With B3LYP-D4/C-PCM with 12 explicit outer waters, we obtain for [TiO(CH4N2O)(OH)2(H2O)2] in aqueous solution (octahedral, singlet, ligand bound by 1 carbonyl O; ligand, in any protonation state: urea) a mean bond length from Ti to the ligand's carbonyl O of 2.140 Å, a mean bond length ⟨Ti–O_oxo⟩ of 1.678 Å, a Ti–O(H) bond length (avg.) of 1.908 Å, an average Ti–OH₂ bond length of 2.383 Å, a number of hydrogen bonds donated to outer-sphere water molecules of 7 and a nHB accepted from outer-shell waters of 6.